First-principles data

Compound	Space group	Functional	Remark	Result
ZrCu4Al8	I4/mmm	r²SCAN	-	shear modulus G 69.5 GPa; modulus of elasticity 176 GPa; Poisson's ratio 0.27; density ρ 4.96 g/cm3; bulk modulus under hydrostatic loading 125 GPa; universal elastic anisotropy (A$_U$) 0.16
La$_3$Ni$_4$In$_4$	Immm, no. 71	r²SCAN	-	V$_{zz}$ at the In nucleus -8.42 ×10²¹ V/m²; η$_Q$(In) 0.36; absolute value of eQV_zz/h at the indium nucleus 157 MHz; highest nuclear quadrupole resonance frequency of indium 25.9 MHz
Cs$_2$RbWF$_6$	Fm$\bar{3}$m, no. 225	r2SCAN+U	-	fully spin-polarised energy range at the top of the valence band 4.05 eV; width of the fully spin-polarized energy window above the CBM 0.27 eV
Ba$_4$MgSn$_3$O$_{12}$	Im$\bar{3}$m, no. 229	r²SCAN	-	⟨V$_{Bader}$⟩(Ba) 21.9 Å³; ⟨V$_{Bader}$⟩(Mg) 4.7 Å³; ⟨V$_{Bader}$⟩(Sn) 9.5 Å³; ⟨V$_{Bader}$⟩(O) 13.6 Å³
CmPt$_2$	Fd$\bar{3}$m, no. 227	r²SCAN	-	mean net atomic charge of curium from Bader analysis 1.47 e; average QTAIM charge of Pt -0.74 e
Sr$_2$RhAg	P2$_1$/m, no. 11	r²SCAN	-	theoretical bandgap energy 0.00 eV
BaYCuSeS$_2$	Cmcm, no. 63	r²SCAN	-	electron effective mass m$_n$* (density of states) 0.76 m_e; 300 K effective density of conduction-band states N$_C$ 1.6e+19 per cm³; CB1–CB2 separation 0.47 eV; hole effective mass m$_h$* 0.93 m_e; hole DOS mass m$_{dh}$ 1.1 m_e; effective density of states in the valence band at room temperature 3e+19 per cm³
Cs2Co(CO3)2	C2/m	r2SCAN+U+rVV10	-	first-neighbor distance r(C–O) 1.28 Å; first-neighbor distance r(Co–O) 2.08 Å; first-neighbor distance r(Cs–O) 2.92 Å
LaY$_5$In$_3$	P6$_3$/mcm, no. 193	r²SCAN	metallic, and in good metals electrons carry most of the heat	B/G 1.75; compressional wave velocity 3.99 km/s; transverse sound velocity 2.27 km/s; average elastic wave velocity v$_m$ 2.52 km/s; Debye temperature θ$_D$ 244 K; κ$_L$,min 0.50 W/mK
KTlCa2F8	Pmmm	r²SCAN	-	average QTAIM charge of K 0.88 e; average QTAIM charge of Tl 1.96 e; average QTAIM charge of Ca 1.70 e; average QTAIM charge of F -0.78 e
V$_3$WRu$_2$	Cmmm, no. 65	r²SCAN	-	atomic volume 13.7 A^3/atom
CdVF$_6$	P$\bar{1}$, no. 2	r2SCAN+U	-	single-crystal elastic constant C11 34.6 GPa; single-crystal elastic constant C12 -2.2 GPa; single-crystal elastic constant C13 18.1 GPa; single-crystal elastic constant C22 37.5 GPa; single-crystal elastic constant C23 19.3 GPa; single-crystal elastic constant C33 58.0 GPa
SrNi$_3$Zn$_2$	P6/mmm, no. 191	r²SCAN	-	average QTAIM charge of Sr 1.31 e; average QTAIM charge of Ni -0.41 e; average QTAIM charge of Zn -0.04 e
collinsite (Ca$_2$Mg(PO$_4$)$_2$·2H$_2$O)	-	r²SCAN	-	single-crystal elastic constant C45 1.3 GPa; single-crystal elastic constant C46 -0.7 GPa; single-crystal elastic constant C56 3.8 GPa
Rb$_3$NbPoSe$_3$	R3m, no. 160	r2SCAN+rVV10	-	E$_{form}$ -1.16 eV atom⁻¹
CsAgYCl5	C2/c	r2SCAN+rVV10	-	electron effective mass m* 0.68 m_e